Simulation summary

B82-Zr2Al
functional: DFT (r2SCAN)
calculated band gap: 0.00 eV
expt.: Zr2Al (phase not stated): band gap = 0 eV (metallic, no gap)